ScBO3 [No. 63] by r²SCAN -> shear modulus 64 GPa, Young's modulus (Y) 169 GPa
Au4HfSc [No. 12] by GGA-PBEsol -> shear modulus 66 GPa, Young's modulus (Y) 173 GPa
Zn6As2Se3 [No. 119] by r2SCAN+rVV10 -> shear modulus 32 GPa, Young's modulus (Y) 84 GPa
AlBeBS4 [No. 82] by r²SCAN -> shear modulus 54 GPa, Young's modulus (Y) 133 GPa
Au5PdK3 [No. 164] by r²SCAN -> shear modulus 26 GPa, Young's modulus (Y) 69 GPa
Sc2Zn2O5 [No. 160] by r²SCAN -> shear modulus 56 GPa, Young's modulus (Y) 150 GPa
isoferroplatinum (Pt3Fe) by r²SCAN -> shear modulus 96 GPa, Young's modulus (Y) 255 GPa
RhNb2B2 [No. 128] by r²SCAN -> shear modulus 111 GPa, Young's modulus (Y) 293 GPa
AlCoB4 [No. 65] by r²SCAN -> shear modulus 65 GPa, Young's modulus (Y) 177 GPa
Mg2Sr2Sb3 [No. 12] by r2SCAN+rVV10 -> shear modulus 26 GPa, Young's modulus (Y) 64 GPa
AlIn3LiAs3Se2 [No. 44] by r2SCAN+rVV10 -> shear modulus 24 GPa, Young's modulus (Y) 63 GPa
LiGaO2 [Cm] by r²SCAN -> shear modulus 50 GPa, Young's modulus (Y) 128 GPa
Li2CN2 [No. 148] by r²SCAN -> shear modulus 8 GPa, Young's modulus (Y) 22 GPa
Al3MgCaSrSi3P [No. 6] by r²SCAN -> shear modulus 48 GPa, Young's modulus (Y) 116 GPa
FeTeO3 [Pnma] by r2SCAN+U -> shear modulus 45 GPa, Young's modulus (Y) 113 GPa
Zr5MoN [Fd-3m] by GGA-PBEsol -> shear modulus 51 GPa, Young's modulus (Y) 136 GPa